compound & method & remark & result \\
\hline
Pnma Ca2GeO4(101)/P-6m2 InSe(0001) interface & r2SCAN+rVV10 & - & work of separation per unit area 0.308 J m⁻²; shortest interatomic distance across the interface 3.02 Å; interface dipole barrier -0.441 eV \\
Im-3m Cr(100)/I-42m Cu2CdSnTe4(001) interface & r2SCAN+rVV10 & this method failed a lab check: work of separation & work of separation per unit area 1.95 J m⁻² \\